Crystal, Symmetry, Case, Functional, Remark, Result
GaBaLiP2, "C2/m, #12", -, HSE06, -, E_f -0.9 eV per atom
MnZn2AgS4, "I-42m, #121", "selenium substituting for sulfur, site fraction 1/16", LDA, -, average DOS within approximately ±0.4 eV of the Fermi level 0.281 states/eV per atom; near-EF spin polarization 98.33 %; total spin moment per cell 16 Bohr magnetons; largest atomic spin magnetic moment 3.655 Bohr magnetons
InAlSe2, C2/c, -, BLYP, doubtful: it includes the strain energy of another functional's geometry, E_f -0.9 eV per atom
hafnium monosulfide(1 0 0), "I41md, #109", thickness t = 11.8 Å, BEEF-vdW, doubtful: it includes the strain energy of another functional's geometry, surface energy 1.6 J m-2
Ag2SnSbTe4, P2/m, "neutral Sn-on-Sb antisite, 32-atom cell", HSE03, -, average DOS within approximately ±0.4 eV of the Fermi level 0.264 states/eV per atom
MnCs2Br6(1 1 1), "Fm-3m, #225", thickness t = 12.2 Å, r2SCAN, -, calculated energy band gap 0.8 eV
Nb5Se4, "I4/m, #87", "bismuth substituting for niobium (7-fold site), site fraction 1/15", r2SCAN+SOC, -, average DOS within approximately ±0.4 eV of the Fermi level 0.519 states/eV per atom
ordered Hf0.5Ti0.5Ni(11-20), "R-3m, #166", thickness t = 6.2 Å, r2SCAN+rVV10, -, average DOS within approximately ±0.2 eV of the Fermi level 0.982 states/eV per atom